First-principles data

## gas-phase dissociation SbCl3(NHMe2) → SbCl2(NHMe2) + Cl
PBE0-D3(BJ)//ωB97X-D3(BJ) results
remark: not checked against measurements
energy required to break the bond at T = 0 K: 3.49 eV